r2SCAN predicts that triclinic RaSnCl3F3 in P1 has a low-frequency dielectric constant of 7.
r2SCAN predicts that CsKSb2O4 in C2 has a low-frequency dielectric constant of 9.
PBEsol gives orthorhombic SnO2 in Pbca (remark: doubtful) a low-frequency dielectric constant of 11. As measured, SnO2 (cassiterite, P42/mnm) has a static permittivity of 14 (natural mineral grains).
PBEsol predicts that tetragonal SrCu2O2 in I4_1/amd (under uniaxial strain of +1.6% in the [110] direction) has a low-frequency dielectric constant of 15.
PBEsol predicts that monoclinic Mg2CdZnSe2S2 in Cm has a low-frequency dielectric constant of 8.
PBEsol predicts that monoclinic Cs2HgGeS4 in C2 (lattice fixed to that of Cs2HgSnS4) has a low-frequency dielectric constant of 13.
PBEsol gives 4H-ZnS (+2% [11-20] uniaxial strain, lateral dimensions fixed) a low-frequency dielectric constant of 9. In experiments on unstrained ZnS (phase not stated), the static permittivity is 8.4.
PBEsol gives CdMg3Te4 in R3m a low-frequency dielectric constant of 9.